When germanium at the zirconium position paired with titanium at the zirconium position in baddeleyite (zirconia) (charge +1, spin 1/2, about C1 symmetry, nucleus: Zr with 7 O at 2.02 to 2.32 Å, 2.23 Å from the atom with the most spin) is calculated with PBEsol on HSE06 geometries (remark: a lower, rearranged state exists; the isotropic part lacks core polarization), the Zr-91 spin-dipolar hyperfine constant A_dip (A∥ = A_iso + 2A_dip) is -0.76 MHz.
When aluminum at the zirconium position paired with hydrogen in an interstitial position in ordered Hf₀.₅Zr₀.₅O₂ (Pc, #7) (polar orthorhombic phase, Hf and Zr in alternate (001) planes, charge +1, spin 1/2, about C1 symmetry, nucleus: Zr with 7 O at 2.04 to 2.25 Å, 2.04 Å from the atom with the most spin) is calculated with DD-PBE0 on HSE06 geometries (remark: a lower, rearranged state exists; the isotropic part lacks core polarization), the Zr-91 spin-dipolar hyperfine constant A_dip (A∥ = A_iso + 2A_dip) is 0.60 MHz.